compound	space group	system	theory	calculated energy band gap [eV]
ScNbSi (scandium niobium silicide)	P4/nmm, tetragonal	(100)-oriented surface, slab thickness = 3.8 Å	MVS	0.00